BaMnF6 (R-3m); r²SCAN+U; formation energy per atom -3.29 eV per atom
TiGe3N5 (P3m1, #156); r2SCAN meta-GGA; volume per atom 12.1 Å³/atom